Calculated properties

| Crystal | Case | Theory | Result |
|---|---|---|---|
| cubic strontium fluoride | - | WC | calculated largest gap near EF 6.907 eV; calculated HOMO-LUMO energy gap ΔEHL 6.907 eV |
| HfZrTiSe6 | In substituting for Ti in a sheet, 1 in 4 | GGA-PBEsol | WF 5.66 eV |